Computed values

## clean C54-TiSi$_{2}$(001), C atom (bonded to 3 H and C; 2.7 Å above the adsorbate-free surface's top heavy atom) of intact adsorbed AlEt3, coverage 0.64 per nm²
r²SCAN ΔSCF on r²SCAN+rVV10 geometries results
remark: not checked against measurements; the thin slab distorts; the surface is metastable, as it has a lower form
core-level C 1s binding-energy shift (relative to C bonded to 3 H and C in gaseous AlEt3, after adding the adsorbate-free surface's work function): -1.59 eV
initial-state part of the C 1s shift (relative to C bonded to 3 H and C in gaseous AlEt3, after adding the adsorbate-free surface's work function): 0.87 eV
final-state (screening) part of the C 1s shift (relative to C bonded to 3 H and C in gaseous AlEt3, after adding the adsorbate-free surface's work function): -2.46 eV

## cleavage of the Ir(PF$_{3}$)$_{4}$–H bond in gas-phase IrH(PF$_{3}$)$_{4}$
ωB97M-V//ωB97X-D3(BJ) results
remark: not checked against measurements
BDE at 0 K: 3.64 eV

## fluorinated m-HfO$_{2}$($\bar{1}$11), F areal density 18.3 × 10¹⁴ cm⁻², ligand transfer F* + SiCl4 → Cl* + SiFCl3, which hands Cl to a top Hf atom (originally bonded to 5 F and 3 O; already with 2 Cl in place of as many F; already 2.8 Å from its original site), 1.31 nm² cell
r²SCAN+rVV10 results
remark: the starting surface has a lower form; the surface is metastable, as it has a lower form
Bader charge on the reacting F atom in the transition state: -0.87 e
Bader charge on the reacting Si atom in the transition state: 3.04 e
Bader charge on the reacting Cl atom in the transition state: -0.63 e

## non-crystalline Ga-Zn oxide of metal composition Ga:Zn = 2:1, O atom (bonded to 2 Ga and 1 Zn; to 3 Ga and 1 Zn without the defect; 2.71 Å from the defect) at interstitial H (charge -1; as H on metal; nearest metals Ga at 1.6 Å, Ga at 2.1 Å, Ga at 2.9 Å, Zn at 3.1 Å and Zn at 3.2 Å)
r2SCAN results
remark: such values missed their lab check; a learned potential made the glass; usually not the lowest form at this charge; includes a lasting rearrangement of the glass
¹⁷O quadrupole coupling constant (C_Q): 2.79 MHz
quadrupole asymmetry parameter η: 0.82